First-principles data

[DFT (PBEsol)] Y₃PdNiCuSi₃ in P6̄: bulk modulus B = 117 GPa
[DFT (PBEsol)] Ti2Cu2GeSiSb2 in P-4m2: bulk modulus B = 113 GPa
[PET-MAD-S 1.6 (machine-learned potential)] MgRh4Al3 in I41/amd: bulk modulus B = 167 GPa
[DFT (PBEsol)] HfAlS2 in R-3m, on the lattice of HfInS2: bulk modulus B = 17 GPa
[PET-MAD-S 1.6 (machine-learned potential)] In₃GaAl₂Sb₅P in Cm: bulk modulus B = 49 GPa
[PET-OMat-S (machine-learned potential)] FeRh₃Ni₃ in I4mm: bulk modulus B = 197 GPa
[HSE06+D3] HfSeS₄ in P2/m: bulk modulus B = 30 GPa
[PET-OMat-S (machine-learned potential)] MnCu₄Zn₅ in P4/mmm: bulk modulus B = 108 GPa
[DFT (r2SCAN)] BaCaY₄O₈ in F4̄3m: bulk modulus B = 115 GPa
[DFT (PBEsol)] NbPt2Al5 in I4/mmm: bulk modulus B = 145 GPa
[DFT (PBEsol)] YPtP in P6̄m2: bulk modulus B = 139 GPa
[DFT (r2SCAN)] Y₄CoCuPd in P2/m: bulk modulus B = 69 GPa
[rev-vdW-DF2] Se₂O in C2: bulk modulus B = 29 GPa
[DFT (r2SCAN)] MgSc₂HfO₆ in R3: bulk modulus B = 177 GPa
[DFT (r2SCAN)] MnCu₂Ga in Fm3̄m, started as I4/mmm: bulk modulus B = 127 GPa
[DFT (PBEsol)] FeAl2B2 in P4/mbm: bulk modulus B = 207 GPa